{"compound": "nickel titanium", "space_group": "I4/mmm", "method": "DFT-r2SCAN", "average partial charge on titanium by Bader partitioning [e]": 1.29, "average partial charge on nickel by Bader partitioning [e]": -1.29}